ZrO2(-111) (monoclinic, hydroxylated, bridging OH at 4.5 nm⁻²), Cl atom (bonded to Si; one of 3 alike) of intact adsorbed Si2Cl6, surface coverage 0.75 nm⁻² / r²SCAN+rVV10 (remark: partly dissociated, with a bond stretched by over 18%; a bond of the surface opens) / bond distance R(Cl–Si) 2.04 Å / height relative to the topmost heavy atom of the surface before adsorption 4.6 Å
bare Al(111), Cl atom (bonded to Si) of intact adsorbed SiHCl3, coverage 0.91 per nm² / r²SCAN+rVV10 (remark: partly dissociated, with a bond stretched by over 18%; at best metastable, as a reacted form is lower) / bond distance R(Cl–Si) 2.07 Å / height relative to the topmost heavy atom of the surface before adsorption 4.1 Å
(101)-oriented α-cristobalite SiO2 with a single-silanol surface concentration of 4.9 × 10¹⁴ cm⁻², Cl atom (in Cl2Si; bonded to Si; accepting an H bond from O; one of 2 alike) of the adsorbed product of the step O-H* + O-SiCl3* → (O)2SiCl2* + HCl (earlier: SiCl4 binds at O-H and loses Cl as HCl), surface coverage 0.61 nm⁻² / r²SCAN+rVV10 (remark: the product may have lower forms) / bond distance R(Cl–Si) 2.04 Å / length of the hydrogen bond accepted from oxygen, measured between H and the acceptor 2.39 Å / height relative to the topmost heavy atom of the surface before adsorption 2.0 Å
AlN(0001), with three F for every four top Al atoms, Cl atom (bonded to Si, and to Al of the surface) of intact adsorbed SiMe3Cl, coverage 1.00 per nm² / r²SCAN+rVV10 (remark: the slab has an unscreened polarization field; at best metastable, as a reacted form is lower; a bond of the surface opens) / bond distance R(Cl–Si) 2.15 Å / adsorbate–substrate bond distance d(Cl–Al) 2.33 Å / height relative to the topmost heavy atom of the surface before adsorption 0.5 Å